trigonal Ba3Al2MoO9 (P-3m1)
functional: DFT (LDA)
calculated band gap: 1.73 eV

KLaHf2O6 (P4/mmm)
functional: mBEEF
remark: doubtful
reciprocal of the direction-averaged inverse hole effective mass: 1.631 mₑ

OF2 (I41/amd)
functional: TASK
calculated band gap: 4.01 eV

rhombohedral NaBaSrO6I (R3)
functional: DFT-r2SCAN
lowest zone-centre optic mode frequency (negative when imaginary): 79.76 cm⁻¹
average ε∞: 2.849
mean long-wavelength refractive index: 1.688
optical birefringence (extraordinary minus ordinary): -0.052

ZnSnAs2 (R3m)
functional: DFT-PBEsol
remark: without LO-TO splitting
highest Γ-point phonon frequency: 240 cm⁻¹

triclinic Rb2Sb2SSe3 (P1)
functional: DFT-r2SCAN
reciprocal of the direction-averaged inverse hole effective mass: 1.960 mₑ

MoSi2-type Au2Al (I4/mmm), +0.8% strain applied along the [110] axis
functional: OFR2
volume: 16.2 Å3/atom

hexagonal TiS (titanium monosulfide) (P63/mmc)
functional: PET-OMat-S (machine-learned potential)
remark: without LO-TO splitting
highest Γ-point phonon frequency: 366 cm⁻¹

triclinic ScPtF6 (P-1)
functional: DFT-r2SCAN
volume: 13.9 Å3/atom

tetragonal VMn2Ga (I4/mmm)
functional: r2SCAN+rVV10
remark: doubtful
magnetic moment: 1.11 μ_B/atom
expt.: VMn2Ga (L2_1, Fm-3m): saturation moment per atom = 0.415 μB

tetragonal ZrGeSb (P4/nmm)
functional: OFR2
average DOS within approximately ±0.2 eV of the Fermi level: 0.332 states/eV per atom

orthorhombic Mg3Hf2TiIr3Al3 (Imm2), under biaxial strain of +1.5% in the (001) plane
functional: DD-PBE0
calculated min. direct gap: 1.501 eV

cubic Pd4Al3Ga (Im-3m)
functional: DFT-PBEsol
volume: 14.1 Å3/atom

monoclinic Sr2Hf2ZrO8 (C2/m)
functional: EV93
average ε∞: 3.643
mean long-wavelength refractive index: 1.909

monoclinic K2MgZn2Se4 (C2/m)
functional: DFT (LDA)
conduction-band effective mass: 0.18 mₑ

BaYAgTe3 (Cmcm)
functional: DFT-r2SCAN
calculated min. direct gap: 1.379 eV

Si3C (P-4m2), +1.6% biaxial strain in the (001) plane, other dimensions held
functional: Tersoff (force field)
remark: doubtful: it relaxed to a cell whose proportions differ from the given one's by over 8%
energy relative to the unstrained structure: 6.022 meV per atom
mean in-plane normal stress in the tension-positive convention: 4.111 GPa

hexagonal TiAs2 (titanium diarsenide) (P6422)
functional: DFT-HSE06
calculated band gap: 0.00 eV

CsK2Cu3As2 (R-3m), at 2 GPa
functional: DFT-HSE06
calculated band gap: 1.85 eV

orthorhombic PbTi2O5 (Pmmn), at a pressure of 6 GPa
functional: DFT-PBEsol
remark: without LO-TO splitting
highest Γ-point phonon frequency: 762 cm⁻¹

orthorhombic AgSbS (Pmn21)
functional: PET-OMat-S (machine-learned potential)
remark: without LO-TO splitting
highest Γ-point phonon frequency: 302 cm⁻¹

monoclinic TaTiMo2Si4 (Pm)
functional: DFT-PBEsol
volume: 14.3 Å3/atom

hcp iron (P63/mmc), shear strain of +0.75% between the [0001] and [1-100] directions
functional: vdW-DF2
average DOS within approximately ±0.2 eV of the Fermi level: 1.430 states/eV per atom
mean carrier speed at the Fermi energy: 3.328 10⁵ m/s
energy relative to the unstrained structure: 0.264 meV per atom
stress in shear: 1.029 GPa

tetragonal TiPtCu2 (P4/mmm), keeping the HfPtCu2 lattice
functional: AM05+SOC
average DOS within approximately ±0.2 eV of the Fermi level: 1.345 states/eV per atom
largest atomic spin magnetic moment: 0.364 μB
maximum absolute local orbital moment: 0.013 μB